Simulation summary

According to PBEsol, Cu2MnSn [Fm-3m] has a ΔHf of 0.14 eV/atom.